With r2SCANh, we obtain for MoAgAsS (space group R3m) an energy of formation of -0.39 eV per atom.
With spin-polarised G0W0@r2SCAN (with PBEsol+U's spin-orbit coupling added), we obtain for As2 O6 V1 (space group P-31m, #162) (start: r²SCAN) a band gap by G0W0 from r2SCAN with spin-orbit coupling of 1.96 eV, a splitting of the conduction edge between the spins by G0W0 from r2SCAN with spin-orbit coupling of 0.00 eV and a margin from the conduction edge up to the lowest empty d level by G0W0 from r2SCAN with spin-orbit coupling of 2.56 eV.
Calculations on ZrTi2Co (space group Cmcm) with GGA-PBEsol yield a volume of 16.3 Å³ per atom.
With r2SCAN meta-GGA, we obtain for Cd2 Cu4 Hf2 Ni3 Zn1 (space group P63mc, #186) a shear modulus of 72 GPa and a Young's modulus of 187 GPa.